At the HSE06 level, interstitial Au (Auᵢ) in monoclinic HfO₂ (charge +2, spin 1/2, about Ci symmetry, nucleus: O with 3 Hf at 2.02 to 2.12 Å, 4.69 Å from the atom with the most spin, mean of 2 alike) (remark: this charge is never the stable one) shows an isotropic part of the ¹⁷O hyperfine tensor of -1.63 MHz, an electron–nuclear dipolar coupling constant T for ¹⁷O (A∥ = A_iso + 2T) of -0.88 MHz, a ¹⁷O quadrupole coupling constant of -0.85 MHz, an EFG asymmetry parameter η of 0.64, an integrated spin magnetization in the atom's Voronoi volume of 0.005 electrons and a p-projected spin magnetization within the atom's PAW sphere of 0.004 electrons.